First-principles data

Within ωB97X-D3(BJ), the reactant complex of the gas-phase protolysis TaH3Cp2 + HCOOH → TaH3(HCOO)Cp + CpH (singlet) is found to have a Ta-C distance (bond that the reaction breaks) of 2.38 Å, a Ta-C Mayer bond order (bond that the reaction breaks) of 2.05, a H-O distance (bond that the reaction breaks) of 1.00 Å, a H-O Mayer bond order (bond that the reaction breaks) of 0.86, a Ta-O distance (bond that the reaction forms) of 3.98 Å and a Ta-O Mayer bond order (bond that the reaction forms) of 0.02.
Within ωB97X-D3(BJ), the transition state of the gas-phase ligand exchange TaH3Cp2 + AlH3 → TaH4Cp + AlH2Cp (singlet path, step 1 of 2) is found to have a Ta-C distance (bond that the reaction breaks) of 2.41 Å, a Ta-C Mayer bond order (bond that the reaction breaks) of 1.12, a Al-H distance (bond that the reaction breaks) of 1.73 Å, a Al-H Mayer bond order (bond that the reaction breaks) of 0.36, a Ta-H distance (bond that the reaction forms) of 1.81 Å and a Ta-H Mayer bond order (bond that the reaction forms) of 0.58.
a gas-phase ligand-exchange intermediate (reactants Ta(CH3)3Cl2 + Zn(C2H5)2, products Ta(C2H5)(CH3)2Cl2 + Zn(C2H5)(CH3)) (spin singlet, new bonds made and old ones not yet broken, off-path) was studied in ωB97X-D3(BJ), where its Ta-C distance (bond that the reaction breaks) equals 2.32 Å, its Ta-C Mayer bond order (bond that the reaction breaks) equals 0.76, its Zn-C distance (bond that the reaction breaks) equals 2.42 Å, its Zn-C Mayer bond order (bond that the reaction breaks) equals 0.19, its Ta-C distance (bond that the reaction forms) equals 2.21 Å and its Ta-C Mayer bond order (bond that the reaction forms) equals 0.90.
Within ωB97X-D3(BJ), the activated complex in the gas-phase protolytic reaction between Ta(CH3)3Cl2 and HCl that yields Ta(CH3)2Cl3 and CH4 (singlet pathway) is found to have a Ta-C distance (breaking bond) of 2.30 Å, a Ta-C Mayer bond order (breaking bond) of 0.80, a H-Cl distance (breaking bond) of 1.44 Å, a H-Cl Mayer bond order (breaking bond) of 0.62, a Ta-Cl distance (forming bond) of 2.83 Å and a Ta-Cl Mayer bond order (forming bond) of 0.36.